compound & symmetry & system & method & result \\
\hline
ScGaAl2O6 & R3 & neutral Al vacancy (site 1 of 2), 40-atom cell & GGA-PBE & net spin moment of the cell 3 μB; largest spin moment on one atom 0.360 μB \\
ordered In$_{0.5}$Al$_{0.5}$Sb & R3m & In$_{i}^{×}$ defect, 28-atom cell & r²SCAN & largest shift of a host atom 0.285 Å \\